Computed values

formula & space group & system & method & remark & result \\
\hline
Al1 Ga2 P1 Sb2 & Cm & - & r2SCAN+SOC & - & computed band gap 0.00 eV \\
Au4In2Sn3BiSb2 & I-42m & - & DFT (r2SCAN) & - & lattice constant a 6.747 Å; lattice constant c 13.58 Å; density 9.813 g/cm³; mean distance to the nearest neighbour 2.888 Å \\
LaYSe$_3$ (lanthanum yttrium selenide) & Pnma & - & DFT (r2SCAN) & - & hole mass (harmonic mean over directions) 0.456 m_e \\
Co-Ru compound CoRu$_7$ & Fm-3m & - & PET-OMat-S (machine-learned potential) & - & formation energy 0.16 eV/atom \\
Ti-Ru-Pd compound Ti$_4$RuPd & P4/mmm & - & DFT (r2SCAN) & - & density 7.126 g/cm³; mean distance to the nearest neighbour 2.690 Å; lattice constant a 3.076 Å; lattice constant c 9.823 Å; mean distance from the Pd site to its 12 nearest neighbours 2.844 Å \\
Si1 Sn1 & Imm2 & pressure: 4 GPa & DFT (r2SCAN) & - & volume 26.9 Å³/atom \\
Ag1 Bi1 Br2 Cl4 Fr2 & I4/mmm & - & DFT-PBEsol & without LO-TO splitting & highest zone-center phonon 248 cm-1 \\
Au-Al compound Au$_2$Al$_3$ & P-3m1 & - & DFT-PBEsol & - & volume 17.6 Å³/atom \\